Formula & Theory & Remark & Pairing energy for neutral pair from neutral constituents (energy released on pairing) [eV] \\
\hline
adjacent Nb-on-W and Cl-on-S substitution pair in suspended monolayer 2H-WS$_2$ & HSE06 & not checked against measurements & 2.18 \\
O on Se's site beside O on Se's site in the same plane in free-standing monolayer 2H-MoSe2 & rev-vdW-DF2 & not checked against measurements & -0.06 \\